Calculated properties

Compound & Method & Remark & Result \\
\hline
P-3m1 HfS2(0001)/Ibam SiS2(100) junction & r²SCAN+rVV10 & - & interfacial work of separation 0.13 J m-2; shortest interatomic distance across the interface 3.52 angstrom; interfacial dipole energy 0.08 eV \\
Ge0.6Ba0.4O1.6/4H-SiC interface & r²SCAN & a learned potential made the glass & dielectric film density 4.583 g/cm3; high-frequency dielectric constant of the insulator 2.927 \\